Computed values

| compound | case | method | remark | lowest eigenvalue of the saddle-point elastic dipole tensor relative to the orientation-averaged ground state (positive for lattice expansion) [eV] | intermediate principal value of the saddle-point elastic dipole tensor relative to the orientation-averaged ground state (positive = expansive) [eV] | highest principal value of the activation elastic dipole tensor (saddle point minus orientation-averaged ground state, positive for expansion) [eV] |
|---|---|---|---|---|---|---|
| fluorite CaF₂ | interstitial Ag (Agᵢ) diffusion, path: the lowest for long-range travel, charge +1 | PBEsol | depends on the cell's size; an unconfirmed saddle; not checked against measurements | -0.9 | 7.8 | 11.9 |
| alpha-quartz GeO₂ | interstitial Fe (Feᵢ) diffusion, path: the lowest for long-range travel along one line, charge +3 | HSE06 | the supercell may bias an open shell's anisotropy; not checked against measurements | -3.2 | 0.0 | 5.4 |